compound	space group	functional	remark	result
MoPtSe6Sn	Cm	vdW-DF2	doubtful: it includes the strain energy of another functional's geometry	alloy formation enthalpy from the C2/m parent compounds Sn2PtSe6 and Mo2PtSe6 59.79 meV/atom
Al8IrNi2PtRu4	Fmm2	HSE	-	average DOS within approximately ±0.4 eV of the Fermi level 0.170 states/eV per atom